Calculated properties

compound, case, theory, remark, "core-level W 4f7/2 binding energy (from the Fermi level, calibrated to one measured line) [eV]", core-level W 4f7/2 binding-energy shift (relative to the substrate's own line) [eV]
bare W(110), "surface W atom (bonded to 10 W, and to C and Co of the adsorbate; level with the adsorbate-free surface's top heavy atom) beside the adsorbed product of the step Co(C5H5)(CO)* → Co(C5H5)* + CO* (earlier: CoCp(CO)2 dissociates at its bond to CO), coverage 0.88 per nm²", RPBE ΔSCF on r2SCAN+rVV10 geometries, "its lab check passed, but had no case like this; the product may have lower forms", 31.29, -0.10